Simulation summary

## interstitial H in a non-crystalline In-Ga-Zn mixed oxide (In:Ga:Zn = 2:1:1 by moles of metal), mean across sites
DD-PBE0 results
remark: a learned potential made the glass; not checked against measurements; some of its traps are shallow in r2SCAN, and may ionise in a larger cell
E_c − ε(+/-): -0.42 eV
E_C − ε(+1/-1) after any downhill hop in each charge state: -0.44 eV

## polar orthorhombic (Pca21) Hf0.25Zr0.75O2 with uncompensated vacancies on 1.56% of the O sites, stress-free, one quasi-random Zr24Hf8O63 cell
HSE06 results
remark: not checked against measurements
theoretical band gap (counting any defect levels): 2.34 eV

## surface reaction Ta(CH3C(CH2)CH3)I4(ads) → TaI4(ads) + CH3C(CH2)CH3(ads) on Al-terminated Al3Ta(110)
RPBE//rev-vdW-DF2 results
remark: close to its periodic image, so may depend on the cell's size
forward activation barrier from the adsorbed reactant: 0.27 eV

## aqueous conversion of [Au(C3H3O4)(OH)(H2O)2]⁺ (square planar, singlet, ligand bound by 1 carboxyl O, protonated at carboxyl O) to [Au(C3H3O4)(OH)(H2O)]⁺ (square planar, singlet, ligand bound by 2 carboxyl O, protonated at carboxyl O), balanced by liquid water; ligand, in any protonation state: malonate
r2SCAN-D4/SMD//B3LYP-D4 with no outer waters results
remark: not checked against measurements
standard ΔG at 25 °C: 3.9 kJ/mol

## aqueous-phase HF2⁻ attack cleaving the Ti–N linkage of the Ti(OH)3-NHTi(OH)3 cluster representing an oxidized titanium nitride surface, pathway with the entering group first bound to the metal, at 1 M etchant with 3 more explicit waters
r2SCAN-D4/SMD//B3LYP-D4 results
remark: this method missed its lab check; the change with temperature is unreliable; the metal has fewer neighbors than in many solids, so may react far more easily than its film; the metal may hold too few waters; ωB97M-V's barriers on metals are below measured ones; forms with a further bridge, which can be much lower, were left out
log10 k (Eyring, per bond, k in s⁻¹, 80 °C, 1 M etchant): 8.5

## gaseous SeO2F2, name: difluorodioxoselenium
ωB97X-D3(BJ) results
ZPE: 0.329 eV
lowest vibrational frequency in the harmonic approximation: 279 cm-1
highest ν_harm: 1126 cm-1

## wurtzite-type Ga0.75Sc0.25N with aluminum substituted on 16.7% of the cation sites, fully relaxed Ga28Sc12Al8N48 supercell, one special quasi-random structure
r²SCAN results
a: 3.262 Å
c lattice parameter: 5.164 Å

## gas-phase dissociative electron attachment e⁻ + MeSO3H → CH3SO3⁻ + H, parent molecule: methanesulfonic acid
r2SCAN-D4//ωB97X-D3(BJ) results
remark: not checked against measurements
thermochemical threshold E_th(0 K): 0.19 eV

## gaseous SiCl3(NHMe), name: trichloro(methylamino)silane
CCSD(T)//ωB97X-D3(BJ) results
remark: not checked against measurements
vertical IP: 9.91 eV
adiabatic ionisation energy: 9.25 eV
AEA: 0.22 eV
VDE of the anion: 2.45 eV

## interstitial O atom in a stack of amorphous SiO2 between two Mo(110) electrodes, with 1.8 excess O atoms per nm², 1.4 Å from the terminating plane of the electrode at interface 2, density per area 8.9×10¹³ cm⁻²
HSE06 results
remark: one site in one model; includes a wider rearrangement of the stack; only its sign was checked against measurements
ΔΦ_B,n (> 0 when the effective work function increases): 0.02 eV

## otherwise clean Si(001)-2×1 under −3.0% in-plane strain, reaction Cl* + H* → HCl(g) (recombinative desorption) at the two atoms of one dimer (Si-Cl and Si-H), 2.22 nm² simulation cell
r2SCAN+rVV10 results
remark: not checked against measurements
reaction energy to the separated products: 2.85 eV

## gas-phase dissociative ionization e⁻ + GeCp2 → GeCp + Cp⁺ + 2 e⁻
r2SCAN-D4//ωB97X-D3(BJ) results
remark: not checked against measurements
thermochemical threshold E_th(0 K): 10.83 eV

## rutile SnO2, substitutional Mg impurity at the Sn site, ground-state structure at each charge state q
HSEsol results
remark: the supercell may bias an open shell's anisotropy; not checked against measurements
P_min (q = 0), lowest principal value of the elastic dipole tensor P_ij (P > 0 for expansion): -3.1 eV
P_2 (q = 0), elastic dipole tensor eigenvalue with P_1 ≤ P_2 ≤ P_3 (positive for expansion): 0.3 eV
largest eigenvalue of the defect force-dipole tensor at charge 0 (positive when the defect expands the lattice): 9.5 eV

## gaseous Rh(MeCp)2, name: bis(methylcyclopentadienyl)rhodium
binary-encounter-Bethe (BEB) theory on Hartree-Fock orbitals with an ωB97M-V threshold results
remark: not checked against measurements; Hartree-Fock's electronic state may differ from DFT's
maximum total ionisation cross section by electron impact: 32.8 Å²
position of the maximum in the electron ionisation cross-section: 74 eV

## polar orthorhombic (Pca21) HfO2 with Lu on 3.12% of the cation sites and Nb on 3.12% of the cation sites, stress-free, single Hf30LuNbO64 special quasirandom structure, lowest-barrier path found without constraints for polarization reversal in 32 formula units
r2SCAN+rVV10 results
remark: not checked against measurements
barrier height for polarization switching: 58.9 meV per formula unit

## wurtzite CdSe (space group P63mc), interstitial Cl
r2SCAN+rVV10 results
Q_Bader(Cl), q = -1: -0.72 e

## CH3C(C)NCCH* on Co/Si-terminated CoSi(100)
r2SCAN+rVV10//rev-vdW-DF2 results
remark: the same calculation in rev-vdW-DF2 missed its lab check; the slab's lower magnetic state isn't used
formation energy taking CH4(g), NH3(g) and H2(g) as reference states: 7.32 eV

## bare TiN(100) surface, reaction [C6H6N]* + Ru(dmbd)(CO)3 → [C6H6N]Ru(dmbd)(CO)2* + CO (Ru(dmbd)(CO)3 = tricarbonyl(2,3-dimethylbutadiene)ruthenium) at a full inhibitor layer of aniline (bound by aniline → C6H6N* + ½ H2; 4.5 per nm²), less one molecule per cell,, 1.78 nm² periodic slab model
optB88-vdW//r2SCAN+rVV10 results
remark: not checked against measurements; an unconfirmed saddle
transition-state energy relative to the separated reactants: 1.55 eV
surface reaction barrier starting from the adsorbed state: 2.23 eV

## Mn at the Σ11 (113)[1-10] STGB of Ir (fcc), GB solute coverage = 1.17 atoms nm⁻²
GGA-PBEsol results
remark: the same calculation in r2SCAN missed its lab check
segregation energy at the most favorable segregation site, referenced to the lowest-energy bulk Ir site (negative means segregation is favorable): -0.05 eV

## B3-type Al0.67Sc0.33N with Ga at 50% cation-site occupancy, fully relaxed Ga24Sc16Al8N48 supercell, one special quasi-random structure
r²SCAN results
a: 4.602 Å

## (22-41) symmetric tilt grain boundary about the [1-100] axis in hcp Ti
r²SCAN results
shortest Ti-Ti contact: 2.65 Å

## charge-compensated Bi-doped tetragonal HfO2 (P42/nmc) with Bi on 12.5% of cation sites and vacancies on 3.12% of O sites, fully relaxed Hf28Bi4O62 supercell, one special quasi-random structure
HSE06 on r2SCAN+rVV10 geometries results
remark: not checked against measurements; the tetragonal cell is distorted, and is tetragonal only on average
E_HOMO − E_HOMO(polar Pca2_1 phase), anion-aligned: -0.35 eV
anion-aligned conduction band edge, with the polar Pca21 phase's conduction band edge as zero: 0.47 eV

## reaction SiHFClI(g) + e⁻ → SiHClI⁻(g) + F(g)
ωB97M-V//ωB97X-D3(BJ) results
remark: not checked against measurements
thermochemical threshold E_th(0 K): 3.82 eV

## clean W(110) surface, reaction [C4H11O3P]* + Mo(PhEt)2 → [C4H11O3P]Mo(PhEt)* + PhEt (Mo(PhEt)2 = bis(ethylbenzene)molybdenum) at a full inhibitor layer of butylphosphonic acid (bound by BuPO3H2 → PC4H10O3* + ½ H2; 5.4 per nm²), 1.48 nm² periodic slab model
r2SCAN+rVV10 results
remark: not checked against measurements; from a constrained structure, not a true saddle
transition-state energy relative to the separated reactants: 6.28 eV
surface reaction barrier starting from the adsorbed state: 6.92 eV

## Si-O bond breaking (Sn silicate cluster: Si(OH)3-OSn(OH)3, attacking species: H2O, solvent: water), 3 additional explicit water molecules, pure water, associative mechanism
ωB97M-V/SMD//B3LYP-D4 results
remark: this method missed its lab check; the metal has fewer neighbors than in many solids, so may react far more easily than its film; the metal may hold too few waters; forms with a further bridge, which can be much lower, were left out
ΔG‡ at 25 °C (maximum rise in G from the reactants or any prior minimum): 64.9 kJ/mol
log10(k_Eyring/s⁻¹) per bond at 25 °C in pure water: 1.4

## amorphous mixed oxide of indium, gallium and zinc in the atomic proportions 4:2:3, In atom (bonded to 6 O; 2.58 Å from the defect) at interstitial H (charge +1; as a hydroxyl; nearest metals Zn at 2.2 Å, Zn at 2.6 Å, In at 2.6 Å, In at 2.7 Å and In at 2.8 Å)
r²SCAN results
remark: such values missed their lab check, which had only other elements; a learned potential made the glass
¹¹⁵In quadrupole coupling C_Q (eQV_zz/h): 194 MHz
asymmetry parameter of the nuclear quadrupole interaction: 0.47

## gas-phase dissociative ionization e⁻ + Nb(NtBu)(NEt2)2 → Nb(NEt2)2⁺ (rearranged) + NtBu + 2 e⁻
r2SCAN-D4//ωB97X-D3(BJ) results
remark: not checked against measurements
thermochemical threshold E_th(0 K): 10.61 eV

## amorphous mixed oxide of indium, gallium and zinc in the atomic proportions 3:1:1, Zn atom (neighbours O at 1.94, 2.00 and 2.00 Å; H at 1.93 Å; nearest metal In at 3.09 Å; 1.93 Å from the defect) at an O vacancy holding one H (charge +1; as H on metal; the missing O was bonded to 2 In and 2 Zn; nearest metals Zn at 2.0 Å, In at 2.1 Å, In at 2.4 Å, Zn at 2.6 Å and Zn at 3.1 Å)
r²SCAN results
remark: not checked against measurements; a learned potential made the glass; without the cell's charged background, about 0.2 eV higher per unit of positive charge; with the core hole its sign may differ
initial-state zinc 1s core-electron binding energy minus its mean value in the film without defects: 0.53 eV
ΔE_B(Zn 1s, initial state) with respect to the same site in the defect-free cell: 0.68 eV

## methylated amorphous SiO2 (a model of SiOCH), with 2.8 Si-CH3 and 1.4 OH per nm², reaction O-H* + WCl5 → O-WCl4* + HCl, 1.45 nm² cell
r2SCAN+rVV10 results
remark: one patch of a glass that a learned potential made; the slab may have a lower form
q_Bader of the reacting H atom at the transition state: 0.52 e
q_Bader of the reacting W atom at the transition state: 2.39 e
q_Bader of the reacting Cl atom at the transition state: -0.49 e

## 4H-SiC, B interstitial, 4H phase, in the +3 charge state
r²SCAN results
d_NN(B–C): 1.73 Å
k_stretch(B–C) for the nearest C: 2.4 eV/Å²
B–C distance (2nd to 4th nearest C atoms): 1.75 Å
B–C stretching force constant for the 2nd to 4th nearest C atoms: 1.6 eV/Å²
B–Si interatomic distance (6 closest Si neighbours): 2.31 Å
B–Si bond-stretching force constant (6 nearest Si neighbours): 5.4 eV/Å²

## O vacancy with one extra N atom near the interface between (001)-oriented bixbyite In2O3 and an amorphous Al2O3 overlayer, a-Al2O3 side of interface 1, d = 1.2 Å
HSE06 results
remark: one site in one model; a metastable level; this method missed its lab check
ε(+2/+1) − E_VBM of bixbyite In2O3: 2.17 eV
ε(+1/0) − E_VBM of bixbyite In2O3: 1.85 eV

## initially clean Al(111) after adsorption of 3.6 Cl atoms per nm², removal of one surface atom as AlCl(g), in-plane supercell area: 0.83 nm2
rev-vdW-DF2//r2SCAN+rVV10 results
remark: not checked against measurements; a rebuilt layer, which a real surface needn't reach; an upper bound
lowest removal energy found among the sites, with any ligands supplied by the surface: 1.75 eV